DFT results

PET-OMat-S (machine-learned potential) run on rhombohedral Cs3Rb2CuBiSb (R3m, #160) finished: volume = 44.8 A^3/atom
r²SCAN+rVV10 run on V3Co (Pm-3n) finished: volume = 12.2 A^3/atom